r2SCAN predicts that the Σ7 (41-50)[0001] symmetric tilt grain boundary in hcp Ru has a shortest Ru–Ru interatomic distance of 2.41 Å.